Calculated properties

Si3N4 on the polar faces of Al0.25Ga0.75N, Si atom (bonded to 1 H at 1.47 Å and 3 N at 1.69 to 1.74 Å; 5.1 Å into the amorphous Si3N4 from the interface at the N face (000-1) of Al0.25Ga0.75N) in a stack
functional: r²SCAN ΔSCF on HSE06 geometries
remark: atoms' shifts narrowly missed their lab check; one small model of the interface; the frozen core made Si's shifts 12% too large in test molecules
core-level Si 2p binding-energy shift (relative to the mean line inside the amorphous Si3N4): -0.68 eV

shorted metal-ferroelectric-metal structure of Pca2_1 Hf$_{0.5}$Zr$_{0.5}$O$_2$(001) with Mo(110) as top and bottom electrodes, 8 cation planes thick, ordered alloy, bcc Mo strained to fit the film, abrupt single-domain model, polarization counted from cubic fluorite, with 1 O added for each outermost cation at its top interface, polarized away from the top interface
functional: r²SCAN+rVV10
remark: not checked against measurements
out-of-plane zero-field polarization of the structure in the film's middle (counted from cubic fluorite): 50.4 μC/cm²
electric displacement field in the film's middle: 48.9 μC/cm²
out-of-plane strain in the film's middle (relative to the bulk at the same in-plane lattice): 0.1 %
mean out-of-plane polar cation-anion offset in the bulk: 0.29 Å

α-cristobalite SiO$_2$(101) terminated by 4.9 non-geminal single silanol groups per nm², reaction O-SiH(NMe2)2* + H → O-SiH(NMe2)(NMeCH2)* + H2 (hydrogen abstraction by a radical; following O-H* + SiH(NMe2)3 → O-SiH(NMe2)2* + HNMe2; the grafted Si is bonded to one O of the surface), A = 1.63 nm² per surface cell
functional: r²SCAN+rVV10
zero-point correction to the activation barrier (from the adsorbed state): -0.08 eV
zero-point correction to the transition-state energy (relative to the separated reactants): -0.07 eV
zero-point correction to the adsorption energy before reaction: 0.01 eV
zero-point correction to the reaction energy (from the separated reactants to the separated products): -0.11 eV

4H-SiC (P63mc), Cu on Si's site, 4H polytype, hexagonal (h) Si site, neutral, 3 unpaired electrons
functional: DFT-PBEsol
remark: from a small supercell, whose images affect the defect strongly
on-site force constant of Cu (softest direction): 10.5 eV/Å²
on-site force constant of Cu (intermediate direction): 10.9 eV/Å²
on-site force constant of Cu (stiffest direction): 10.9 eV/Å²